Simulation summary

crystal, space group, theory, result
HfZr7V16O56, R-3, HSE06, theoretical band gap with spin-orbit coupling 4.06 eV
Bi15GaO24, P1, r2SCANh, theoretical band gap with spin-orbit coupling 3.19 eV; density 8.24 g/cm³; energy above competing phases 32 meV/atom
ZrGe7Si16S48, C2, r2SCANh, theoretical band gap with spin-orbit coupling 2.73 eV; density 2.60 g/cm³; energy above competing phases 82 meV/atom
(AsSF3)(NSF3)15, Cm, HSE06+D3, theoretical band gap with spin-orbit coupling 4.39 eV; density 2.19 g/cm³; energy above competing phases 510 meV/atom
Cd8Te7S, F-43m, HSE06, theoretical band gap with spin-orbit coupling 0.98 eV
Pb7ZnTi12O32, Cm, HSE06+D3, theoretical band gap with spin-orbit coupling 2.79 eV; density 6.26 g/cm³; energy above competing phases 54 meV/atom
MgZn15Be16Te32, I-4m2, HSEsol, theoretical band gap with spin-orbit coupling 2.14 eV; density 5.44 g/cm³; energy above competing phases 26 meV/atom
Cu4GaAl3(SO4)8, C2/m, r2SCANh, theoretical band gap with spin-orbit coupling 3.99 eV; density 3.25 g/cm³; energy above competing phases 45 meV/atom